Calculated properties

formula  theory  result
P63mc CdSe(11-20) on P-3m1 La2O3(01-11), fit 2  r2SCAN+rVV10 with HSE06 band edges  VBO (CdSe relative to La2O3) 0.837 eV; CBO (CdSe relative to La2O3) -2.98 eV
P-3m1 HfSe2(0001) on P63mc GaN(0001)A  r2SCAN+rVV10 with HSE06 band edges  VBO (HfSe2 relative to GaN) 2.58 eV; CBO (HfSe2 relative to GaN) 0.383 eV
LiTa3O8(010)/CaSb2O6(11-20) heterojunction  r2SCAN+rVV10 with HSE06 band edges  VBO (LiTa3O8 relative to CaSb2O6) 0.456 eV; CBO (LiTa3O8 relative to CaSb2O6) 0.557 eV
CaMg2Sb2(0001)/CaMg2As2(10-11) heterojunction  r2SCAN+rVV10 with HSE06 band edges  VBO (CaMg2Sb2 relative to CaMg2As2) 0.426 eV; CBO (CaMg2Sb2 relative to CaMg2As2) -0.242 eV
Bi2S3(100)/LaOF(100) heterojunction  r2SCAN+rVV10 with HSE06 band edges  VBO (Bi2S3 relative to LaOF) 1.00 eV; CBO (Bi2S3 relative to LaOF) -3.77 eV
Bi2OS2(001)/SrP(10-10) heterojunction  r2SCAN+rVV10 with HSE06 band edges  VBO (Bi2OS2 relative to SrP) -0.909 eV; CBO (Bi2OS2 relative to SrP) -1.11 eV
Si2CN4(100)/InGaAs2(100) [zincblende (110)] heterojunction  r2SCAN+rVV10 with HSE06 band edges  VBO (Si2CN4 relative to InGaAs2) -1.49 eV; CBO (Si2CN4 relative to InGaAs2) 3.72 eV
AgInSe2(101)/Si(110) heterojunction  r2SCAN+rVV10 with HSE06 band edges  VBO (AgInSe2 relative to Si) -0.328 eV; CBO (AgInSe2 relative to Si) -0.561 eV
CaCN2(11-20)/hexagonal CdS(11-20) heterojunction  r2SCAN+rVV10 with HSE06 band edges  VBO (CaCN2 relative to CdS) -0.178 eV; CBO (CaCN2 relative to CdS) 2.48 eV
RbLuS2(0001)/BaSnO3(100) heterojunction, coincidence cell 2  r2SCAN+rVV10 with HSE06 band edges  VBO (RbLuS2 relative to BaSnO3) 2.17 eV; CBO (RbLuS2 relative to BaSnO3) 2.81 eV
KMgH3(110)/SnO2(100) heterojunction  r2SCAN+rVV10 with HSE06 band edges  VBO (KMgH3 relative to SnO2) 1.20 eV; CBO (KMgH3 relative to SnO2) 1.97 eV
RbAlF4(100)/Li3PO4(110) heterojunction, coincidence cell 2  r2SCAN+rVV10 with HSE06 band edges  VBO (RbAlF4 relative to Li3PO4) -1.99 eV; CBO (RbAlF4 relative to Li3PO4) -0.290 eV
YN(100)/InGaO3(10-12) heterojunction  r2SCAN+rVV10 with HSE06 band edges  VBO (YN relative to InGaO3) 3.18 eV; CBO (YN relative to InGaO3) 0.953 eV
PbS(110)/CuGaS2(110) heterojunction  r2SCAN+rVV10 with HSE06 band edges  VBO (PbS relative to CuGaS2) 0.137 eV; CBO (PbS relative to CuGaS2) -1.60 eV
hexagonal Si3N4(10-10)/CuGaSe2(110) heterojunction  r2SCAN+rVV10 with HSE06 band edges  VBO (Si3N4 relative to CuGaSe2) -1.09 eV; CBO (Si3N4 relative to CuGaSe2) 3.34 eV
TiCoSb(110)/Ba2BiSbO6(11-20) heterojunction  r2SCAN+rVV10 with HSE06 band edges  VBO (TiCoSb relative to Ba2BiSbO6) 1.05 eV; CBO (TiCoSb relative to Ba2BiSbO6) -0.253 eV